Calculated properties

| Crystal | Symmetry | Method | Calculated bandgap energy [eV] |
|---|---|---|---|
| Ba2Cl2SiSr | No. 71 | rVV10 | 0.0 |